Simulation summary

1. Cd3 Se5 Te1 Zn3 (P3m1, #156), gold incorporated on the zinc sublattice (Au_Zn) (site 2 of 3), 1/12 substitution: MS1 (remark: doubtful: the moment doesn't fit the electron count, so bands are partly filled on this k-mesh) net μ_spin per cell 0.552 μ_B, largest single-site spin moment (m_max) 0.093 μ_B
2. Br12 Ni1 Sc7 (R-3, #148), neutral missing bromine atom (v_Br) (site 1 of 2), 40-atom simulation cell: DFT (r2SCAN) net μ_spin per cell 3 μ_B, largest single-site spin moment (m_max) 0.686 μ_B
3. Mg1 S4 Zn3 (P3m1, #156), bismuth incorporated on the sulfur sublattice (Bi_S) (site 8 of 8), 4.17% Bi substitution: DFT (PBEsol) (remark: doubtful: the moment doesn't fit the electron count, so bands are partly filled on this k-mesh) net μ_spin per cell 0.750 μ_B, largest single-site spin moment (m_max) 0.160 μ_B
4. Ba3SiO5 (tribarium silicate) (I4/mcm, #140), cadmium incorporated on the silicon sublattice (Cd_Si), 1/4 substitution: r²SCAN+D4 net μ_spin per cell 2 μ_B, largest single-site spin moment (m_max) 0.332 μ_B
5. double perovskite Sr2AlTaO6 (Fm-3m), Re substituting for Ta, 1 in 4: DFT (r2SCAN) net μ_spin per cell 2 μ_B, largest single-site spin moment (m_max) 1.569 μ_B
6. ScZnVO4 (Imma), S substituting for O (next to 2 Sc, 1 V and 1 Zn), 1 in 16: HSEsol net μ_spin per cell 8 μ_B, largest single-site spin moment (m_max) 1.653 μ_B
7. SnGeS2Se2 (P21/m), Ga substituting for Sn, 1 in 4: vdW-DF2 (remark: doubtful: the moment doesn't fit the electron count, so bands are partly filled on this k-mesh) net μ_spin per cell 0.777 μ_B, largest single-site spin moment (m_max) 0.190 μ_B
8. tetragonal perovskite strontium hafnium oxide, ruthenium incorporated on the hafnium sublattice (Ru_Hf), 1/6 substitution: AK13 net μ_spin per cell 2.006 μ_B, largest single-site spin moment (m_max) 1.501 μ_B
9. stannite Cu2ZnGeS4 (I-42m), Ni substituting for Cu, 1 in 10: SOGGA net μ_spin per cell 0.960 μ_B, largest single-site spin moment (m_max) 0.529 μ_B
10. Cl3 Cs1 Pd1 (Ibam, #72), gold incorporated on the palladium sublattice (Au_Pd), 1/8 substitution: TASK net μ_spin per cell 1.012 μ_B, largest single-site spin moment (m_max) 0.452 μ_B
11. scheelite-type scandium orthovanadate (I41/a, #88), neutral missing vanadium atom (Va_V), 24-atom simulation cell: r²SCAN+D3(BJ) net μ_spin per cell 5 μ_B, largest single-site spin moment (m_max) 0.993 μ_B
12. Al1 Ga5 P3 Sb3 (Pmm2, #25), neutral missing phosphorus atom (v_P) (site 3 of 3), 24-atom simulation cell: DFT (PBEsol) (remark: doubtful) net μ_spin per cell 0.400 μ_B, largest single-site spin moment (m_max) 0.034 μ_B
13. B2 F8 V1 (C2/m, #12), neutral copper interstitial (Cu_i), 33-atom simulation cell: LDA+U net μ_spin per cell 10 μ_B, largest single-site spin moment (m_max) 2.914 μ_B
14. Br4 S1 Tl6 (P4/mnc, #128), lead incorporated on the thallium sublattice (Pb_Tl) (site 1 of 2), 1/24 substitution: DFT (PBEsol) (remark: doubtful) net μ_spin per cell 0.464 μ_B, largest single-site spin moment (m_max) 0.033 μ_B
15. F2 Mg1 Mn2 O8 P2 (P1, #1), neutral magnesium on the manganese site (Mg_Mn) (site 1 of 2), 30-atom simulation cell: EV93 net μ_spin per cell 11 μ_B, largest single-site spin moment (m_max) 3.655 μ_B
16. CaAl2SiO6 (Cc), Zn substituting for Al (4-fold site), 1 in 8: r²SCAN+D3(BJ) net μ_spin per cell 1 μ_B, largest single-site spin moment (m_max) 0.607 μ_B
17. RbLi2YCl6 (R-3), neutral Y vacancy, 40-atom cell: DFT (PBEsol) net μ_spin per cell 3 μ_B, largest single-site spin moment (m_max) 0.401 μ_B
18. BiTaO4 (P-1), Ir substituting for Ta (site 1 of 2), 1 in 4: r²SCAN+rVV10 net μ_spin per cell 2 μ_B, largest single-site spin moment (m_max) 0.814 μ_B
19. Ba1 La2 O4 (Fd-3m, #227), neodymium incorporated on the lanthanum sublattice (Nd_La), 1/8 substitution: DFT (PBEsol) net μ_spin per cell 3 μ_B, largest single-site spin moment (m_max) 2.872 μ_B
20. Bi1 I6 Na2 Tl1 (R3, #146), neutral missing sodium atom (v_Na) (site 1 of 2), 30-atom simulation cell: MVS (remark: doubtful: the moment doesn't fit the electron count, so bands are partly filled on this k-mesh) net μ_spin per cell 0.783 μ_B, largest single-site spin moment (m_max) 0.227 μ_B
21. Ni3 O4 (I41/amd, #141), boron incorporated on the oxygen sublattice (B_O), 1/16 substitution: hybrid DFT (HSE06) (remark: doubtful) net μ_spin per cell 3 μ_B, largest single-site spin moment (m_max) 1.959 μ_B
22. Ba4Zr3O10 (I4/mmm), Cs substituting for Ba (9-fold site), 1 in 8: mTASK net μ_spin per cell 1.008 μ_B, largest single-site spin moment (m_max) 0.371 μ_B
23. Al1 In5 P4 Sb2 (P3m1, #156), sulfur incorporated on the antimony sublattice (S_Sb) (site 1 of 2), 1/6 substitution: r²SCAN+D3(BJ)-ATM net μ_spin per cell 0.998 μ_B, largest single-site spin moment (m_max) 0.195 μ_B
24. Al1 In2 N4 Sc1 (Amm2, #38), neutral missing indium atom (v_In), 32-atom simulation cell: DFT (PBEsol) net μ_spin per cell 3 μ_B, largest single-site spin moment (m_max) 0.626 μ_B
25. Sr3V2O8 (R-3m), Rh substituting for Sr (10-fold site), 1 in 6: r²SCAN+D3(BJ) net μ_spin per cell 3 μ_B
26. K1 Sc1 Se1 Te1 (R3m, #160), neutral scandium on the potassium site (Sc_K), 28-atom simulation cell: DFT (r2SCAN) net μ_spin per cell 1.997 μ_B, largest single-site spin moment (m_max) 0.663 μ_B
27. Cs2 H5 N1 (Cm, #8), neutral missing hydrogen atom (v_H) (site 1 of 4), 32-atom simulation cell: mBEEF net μ_spin per cell 1 μ_B, largest single-site spin moment (m_max) 0.039 μ_B
28. Cs2 Li1 O4 P1 (Cmc21, #36), neutral hydrogen interstitial (H_i), 32-atom simulation cell: hybrid DFT (HSE06) net μ_spin per cell 1 μ_B
29. LuSBr (Pmmn), neutral H interstitial, 24-atom cell: HLE17 net μ_spin per cell 1 μ_B, largest single-site spin moment (m_max) 0.283 μ_B
30. Ba2 Fe1 O6 Zr1 (Fm-3m, #225), lanthanum incorporated on the barium sublattice (La_Ba), 1/6 substitution: hybrid DFT (HSE06) (remark: doubtful: the run may have ended in a false, metastable or unconverged electronic or spin state) net μ_spin per cell 5 μ_B, largest single-site spin moment (m_max) 1.869 μ_B
31. Cu2HgI4 (cuprous mercuric iodide) (P-42m, #111), indium incorporated on the mercury sublattice (In_Hg), 1/4 substitution: DFT (LDA) (remark: doubtful) net μ_spin per cell 0.302 μ_B, largest single-site spin moment (m_max) 0.060 μ_B
32. C (carbon) (Fd-3m, #227), neutral hydrogen interstitial (H_i), 54-atom simulation cell: DFT (LDA) (remark: doubtful: the moment doesn't fit the electron count, so bands are partly filled on this k-mesh) net μ_spin per cell 0.781 μ_B, largest single-site spin moment (m_max) 0.333 μ_B